DFT results

Within PBEsol, K6ZnCdH10 in I-42m, #121 ((001) in-plane biaxial strain of +1%) is found to have a hole effective mass m_h* harmonically averaged over directions of 1.817 mₑ, an E(ε) − E(0) of 0.212 meV atom⁻¹ and a mean in-plane stress σ_∥ (positive = tensile) of 0.280 GPa.
Within rev-vdW-DF2, VNbO5 in P4/nmm, #129 is found to have a hole effective mass m_h* harmonically averaged over directions of 2.343 mₑ and a median of the optical transition energies of 5.276 eV.